DFT results

Task: estimate the rev-vdW-DF2 result for atomic Rh adsorbed on Rh(111) precovered with 15.9 Si per nm² (1.01 nm² cell).
Answer: net Bader charge on the adsorbate -1.08 e, work function change on adsorption -0.33 eV and highest harmonic wavenumber of the adsorbate 206 cm-1

Q: What does rev-vdW-DF2 give for Co/Si-terminated CoSi2(110) with adsorbed CH3CNCH3?
A: The net Bader charge on the adsorbate is -0.94 e, the work function change on adsorption (one adsorbate per 1.21 nm²) is -0.88 eV and the highest harmonic wavenumber of the adsorbate is 3041 cm-1.

Task: estimate the rev-vdW-DF2 result for BOC(CH3)(CHC(CH3)(O)) on the (10-11) surface of ruthenium.
Answer: net Bader charge on the adsorbate -0.74 e, work function change on adsorption (one adsorbate per 0.93 nm²) -0.57 eV and highest harmonic wavenumber of the adsorbate 3033 cm-1

Task: estimate the r2SCAN+rVV10 result for atomic N adsorbed on fluorinated monoclinic HfO2(001), with 7.6 bridging F per nm² (coverage 0.95 per nm²) (remark: one of several forms of this termination; the surface is metastable, as it has a lower form; a bond of the surface opens).
Answer: net Bader charge on the adsorbate -0.58 e, vacuum level shift on adsorption 0.25 eV and magnitude of the adsorbate's Hirshfeld spin moment 0.46 μB

Task: estimate the r2SCAN+rVV10 result for Cr(CO)6 on β-Si3N4(0001) with surface coverages of 6.0 NH2/nm² and 6.0 NH/nm² (undissociated, 0.67 molecules/nm²).
Answer: net Bader charge on the adsorbate -0.03 e and vacuum level shift on adsorption 0.12 eV

Q: What does r2SCAN+rVV10 give for BuPO3H2 adsorbed on amorphous SiO2 with 4.1 OH per nm² (undissociated, 0.69 molecules/nm²) (remark: one small patch, and a learned potential made the glass; the surface is metastable, as it has a lower form)?
A: The net Bader charge on the adsorbate is 0.04 e and the vacuum level shift on adsorption is -0.12 eV.

Q: What does rev-vdW-DF2 give for C6H6 adsorbed on Mo(110) precovered with 11.4 O per nm² (1.75 nm² cell) (remark: the layer has a lower arrangement that the search missed)?
A: The net Bader charge on the adsorbate is -0.41 e, the work function change on adsorption is -0.63 eV and the highest harmonic wavenumber of the adsorbate is 3097 cm-1.

Q: What does r2SCAN+rVV10 give for NF3 adsorbed on silicon (100)-(2×1) terminated with one H per dimer atom (undissociated, 0.85 molecules/nm²) (remark: at best metastable, as a reacted form is lower in r2SCAN+rVV10)?
A: The net Bader charge on the adsorbate is -0.03 e and the vacuum level shift on adsorption is -0.03 eV.

Q: What does rev-vdW-DF2 give for Al/Rh-terminated RhAl(110) with adsorbed PH2?
A: The net Bader charge on the adsorbate is -0.08 e, the work function change on adsorption (one adsorbate per 1.01 nm²) is -0.24 eV and the highest harmonic wavenumber of the adsorbate is 2286 cm-1.

Q: What does rev-vdW-DF2 give for AlH(CH3)2I adsorbed on the (110) facet of Al3Ti with Al as the terminating layer (remark: a bond is so stretched that an adsorbate may be little more than its pieces; some starts fell apart, so it may be short-lived)?
A: The net Bader charge on the adsorbate is -1.10 e, the work function change on adsorption (one adsorbate per 1.4 nm²) is 0.12 eV and the highest harmonic wavenumber of the adsorbate is 2996 cm-1.

Task: estimate the rev-vdW-DF2 result for cyclo[CH2CHCHCHCHCH] adsorbed on WSi2(112), tetragonal polymorph, Si-terminated.
Answer: net Bader charge on the adsorbate -1.63 e, work function change on adsorption (one adsorbate per 1.24 nm²) -0.34 eV and highest harmonic wavenumber of the adsorbate 3066 cm-1

Q: What does r2SCAN+rVV10 give for the HCHO adsorption complex on OH-covered amorphous Al2O3, with 7.2 OH groups/nm² (undissociated, 0.90 molecules/nm²) (remark: one small patch, and a learned potential made the glass; the surface is metastable, as it has a lower form; at best metastable, as a reacted form is lower in r2SCAN+rVV10)?
A: The net Bader charge on the adsorbate is -0.01 e and the vacuum level shift on adsorption is -0.56 eV.